Simulation summary

## tetragonal SrPt<sub>2</sub>SiAl (I-4m2, No. 119)
PBEsol results
volume: 19.0 Å³ per atom

## ScIn2AlN4 (Amm2)
PBEsol results
formation energy: -0.77 eV per atom

## monoclinic AuAgPd<sub>2</sub> (P2/m, No. 10)
MS-PBEl results
volume: 15.8 Å³ per atom

## monoclinic BiAu<sub>2</sub>In (Pm, No. 6), under 4 GPa
PBEsol results
remark: without LO-TO splitting
highest zone-center phonon: 136 cm⁻¹

## tetragonal AlN (P4<sub>2</sub>/mnm, No. 136), under biaxial strain of +2% in the (110) plane
PBEsol results
lowest optical phonon at the zone centre (negative if imaginary): 148.9 cm⁻¹
mean lattice thermal conductivity at 300 K: 186.3 W/(m K)
lattice thermal conductivity across the c axis at 300 K: 161.5 W/(m K)
lattice thermal conductivity along the c axis at 300 K: 235.8 W/(m K)
mean lattice thermal conductivity at 300 K with a single isotope of each element: 186.4 W/(m K)
experiment: unstrained AlN (P63mc): thermal conductivity = 260 W/(m K) (substrate ceramic), thermal conductivity = 170 W/(m K) (packaging material); unstrained AlN (hexagonal, P63mc): thermal conductivity = 285 W/(m K)

## pyrite-type Bi<sub>2</sub>Pt
N12 results
density of states within about 0.4 eV of the Fermi level: 0.438 states/eV per atom

## HfNi4 (I4/m)
MACE-MPA-0 (machine-learned potential) results
elastic constant C44: 91.84 GPa
Poisson's ratio (Hill average): 0.331
longitudinal speed of sound in a polycrystal: 4.576 km/s
transverse speed of sound in a polycrystal: 2.299 km/s
elastic Debye temperature: 330.0 K

## monoclinic SnSi<sub>3</sub>Ge<sub>6</sub> (Cm, No. 8)
r2SCAN results
lowest optical phonon at the zone centre (negative if imaginary): 70.15 cm⁻¹